Within r2SCAN meta-GGA, Pt2U (space group Cmcm) is found to have an electronic DOS in a window of about ±0.2 eV centered on the Fermi energy of 0.891 states/eV per atom, a spin polarization around the Fermi energy of 43.54 % and a maximum spin magnetic moment on a single atom of 1.905 μB.
TiWO4 (space group I41md) was studied in GGA-PBEsol, where its electronic DOS in a window of about ±0.4 eV centered on the Fermi energy equals 0.511 states/eV per atom.
Within MVS, Cs3TeO4F (space group I4/mcm) is found to have an electron effective mass of 0.69 m₀.
MoTiZr4N6 (space group Amm2) was studied in GGA-PBEsol, where its volume per atom equals 11.0 Å³ per atom.
Within r2SCAN meta-GGA, Hf2Te (space group C2/m) (+3% biaxial strain in the (001) plane, other dimensions held) is found to have an electronic DOS in a window of about ±0.4 eV centered on the Fermi energy of 0.672 states/eV per atom, a total energy per atom referenced to zero strain of 25.49 meV/atom and a mean in-plane normal stress in the tension-positive convention of 5.274 GPa.
TiCs2F2I4 (space group C2/m) (on the lattice of Cs2TiF2Br4) was studied in r2SCAN meta-GGA, where its median optical transition energy equals 4.504 eV.
ZnHg2PbTe4 (space group R3m) was studied in WC, where its electron effective mass equals 0.12 m₀.
Within r2SCAN meta-GGA, Ni2Y7TeSe (space group Imm2) (+0.5% uniaxial strain along [001]) (remark: doubtful: the average over energy may be far from the value at the Fermi level itself, and can even change the other way) is found to have an electronic DOS in a window of about ±0.4 eV centered on the Fermi energy of 0.832 states/eV per atom.
Al3Sc9SO2 (space group P-3m1) was studied in SevenNet-l3i5 (machine-learned potential), where its elastic stiffness c44 equals 50.91 GPa, its ν (Hill average) equals 0.315, its speed of sound (longitudinal, polycrystalline) equals 7.356 km/s, its polycrystalline transverse sound velocity equals 3.827 km/s and its Debye temperature ΘD from the average sound velocity equals 479.8 K.
M'-lutetium orthotantalate (space group P2/c) was studied in GGA-PBEsol, where its hole effective mass (harmonic mean over directions) equals 1.915 m₀.
Al2In4NAs5 (space group Pm) was studied in r2SCAN meta-GGA, where its calculated band-gap energy equals 0.00 eV.
Within PET-OMat-S (machine-learned potential), SnNaScS4 (space group Imma) is found to have a modulus of rigidity (Hill average) of 15.91 GPa, a Young's modulus (Voigt–Reuss–Hill average) of 43.12 GPa, a ν (Hill average) of 0.355, a speed of sound (longitudinal, polycrystalline) of 4.773 km/s, a polycrystalline transverse sound velocity of 2.261 km/s and a Debye temperature ΘD from the average sound velocity of 262.5 K.
NaCs2SbO4 (space group I-4) was studied in HSE06 hybrid DFT, where its volume per atom equals 22.1 Å³ per atom.
Within PET-OMat-S (machine-learned potential), Co2NiGe2 (space group P4/mbm) (at 5 GPa) is found to have a volume per atom of 12.0 Å³ per atom.
ordered Y2HfAs2.5P0.5 (space group Cm) was studied in r2SCAN meta-GGA, where its volume per atom equals 22.4 Å³ per atom.
Within r2SCAN meta-GGA, GeSi5 (space group P-3m1) (+2% uniaxial strain along [0001]) is found to have a length of lattice vector a of 3.862 angstrom, a unit-cell edge length c of 19.33 angstrom, a crystal density of 2.834 g/cm3, a mean nearest-neighbor separation of 2.377 angstrom, a d_min(Si–first shell) of 2.369 angstrom and a longest center-to-vertex distance in the Si coordination polyhedron of 2.427 angstrom.